KTaWSi₄N₈ [Pmm2], temperature: 300; Boltzmann equation in r2SCAN; κl,avg (300 K, phonon BTE, r2SCAN): 49.00 W/(m K); lattice thermal conductivity along the least conductive direction at 300 K (r2SCAN): 1.98 W/(m K); lattice thermal conductivity anisotropy κ_max/κ_min at 300 K (r2SCAN): 36.9; mean fractional phonon linewidth ⟨Γ/ω⟩ at T = 300 K from r²SCAN: 0.8 %; wave-like tunneling fraction of the lattice thermal conductivity at 300 K from the Boltzmann transport equation with r2SCAN: 0.99 %